DFT results

Task: estimate the RPBE on rescaled r²SCAN geometries result for F bound to a monovacancy in palladium in Fm-3m (nearest neighbors of F: 12 Pd) (remark: not checked against measurements; run without spin, though r2SCAN would give the crystal moments).
Answer: binding energy Eb between the vacancy and the F interstitial (zero-point vibrations omitted, positive if binding is favourable) 2.20 eV and Eb(F–vacancy) for interstitial F (positive = bound, incl. r²SCAN ZPE) 2.25 eV